Calculated properties

Crystal  Space group  Case  Theory  Calculated band gap Eg [eV]
Ag4Pd4Mg  I4/mmm  -3% biaxial strain parallel to (110)  PBEsol  0.00
Nb2Co3Ag2  R3m  -  PBEsol  0.00
antiperovskite Li3SeH  -  -  LDA  3.60
Ta2BaS6  C2/m  +2% biaxial strain parallel to (100)  HSE06  1.96